DFT results

Compound & System & Functional & Remark & Result \\
\hline
amorphous multicomponent oxide with In, Ga and Zn cations in a mole ratio of 10:1:1 & In atom (bonded to 6 O; to 5 O without the defect; 2.75 Å from the defect) at interstitial H (charge +1; as a hydroxyl; nearest metals Ga at 2.4 Å, In at 2.6 Å, In at 2.8 Å, In at 2.9 Å and Zn at 3.2 Å) & LAK on r2SCAN geometries & such values missed their lab check, which had only other elements; a learned potential made the glass; includes a lasting rearrangement of the glass & C_Q (e²qQ/h) of ¹¹⁵In -237 MHz \\
O3 adsorbed on bare amorphous HfO2 & coverage 0.84 per nm², intact & rev-vdW-DF2//r2SCAN+rVV10 & not checked against measurements; one small patch, and a learned potential made the glass & E$_{slab}$+ads − E$_{slab}$ − E$_{ads}$,free -1.28 eV \\